InGaS2 (P6_3mc, hexagonal) was studied in r2SCAN+D3(BJ), where its volume equals 23.8 Å³ per atom.
Within PBEsol, SrCaCu2O4 (I4/mmm) is found to have a DOS within ~0.4 eV of E_F of 0.204 states/eV per atom, a shear modulus (VRH average) of 71.82 GPa, a VRH Young's modulus of 181.4 GPa, an energy relative to the composition-weighted average of SrCuO2 and CaCuO2 in their P4/mmm forms of 16.25 meV per atom, a ν (Hill average) of 0.263 and a polycrystalline longitudinal sound velocity of 6.453 km s⁻¹.
LiBaInCl6 (P312) was studied in HSE06, where its computed smallest direct gap equals 5.245 eV.
Within PBEsol, Ta4Os3Ru (C2, monoclinic) is found to have a volume of 15.8 Å³ per atom.
Within PBEsol, a (010)-oriented Cs2PdS2 surface (Immm, orthorhombic) (11.0 Å film) is found to have an E_vac − E_CBM of 3.22 eV.
Within N12, LaPtAs (P-6m2) is found to have a ΔH_f of -1.29 eV atom⁻¹.
Fe4SeS5 (C2, monoclinic) was studied in PBEsol, where its DOS within ~0.4 eV of E_F equals 0.734 states/eV per atom and its energy relative to the composition-weighted average of Fe2Se3 and Fe2S3 in their R-3c forms equals 8.440 meV per atom.
Mn3Fe4 (I4/mmm) was studied in r2SCAN+rVV10, where its DOS within ~0.2 eV of E_F equals 0.720 states/eV per atom, its spin polarization P close to the Fermi level equals 37.03 % and its largest local magnetic moment (spin contribution) equals 2.754 μ_B.